DFT results

## amorphous 1:1:2 indium-gallium-zinc oxide, O atom (neighbours Zn at 1.92 Å (which has 4 O), Zn at 1.95 Å (4 O), In at 2.02 Å (5 O)), quenched sample no. 5, free of defects, convolved with a 1 eV broadening function, energies calibrated on the observed peak of ZnO
r2SCAN with half a core hole results
remark: not checked against measurements; a learned potential made the glass
oxygen K-edge photoabsorption cross section at peak 1 of 4: 0.73 Mb
O K-edge XANES peak height (absolute cross section, 2nd of 4 peaks): 0.72 Mb
σ_peak (O K-edge XAS, peak 3 of 4): 0.91 Mb
photoabsorption cross-section σ at O K-edge peak 4 of 4: 0.57 Mb